{"formula": "N_O-H complex near the a-Al2O3/a-InGaZn4O7 interface", "case": "6.4 Å into the amorphous InGaZn4O7 from interface 1", "xc": "r2SCAN meta-GGA", "remark": "one site in one model; shallow levels aren't counted; includes a wider rearrangement of the stack; a more oxidized form may be more stable", "thermodynamically stable charge state with E_F at the valence band maximum of amorphous InGaZn4O7 [e]": 6}
{"formula": "Ga replacing Hf near the interface of an amorphous HfO2 layer on amorphous InGaZn4O7", "case": "0.4 Å into the amorphous HfO2 from interface 2, at a site bonded to 7 O", "xc": "HISS", "remark": "one site in one model; shallow levels aren't counted", "thermodynamically stable charge state with E_F at the valence band maximum of amorphous InGaZn4O7 [e]": 1, "most stable charge state when E_F lies at the CBM of a-InGaZn4O7 [e]": -1}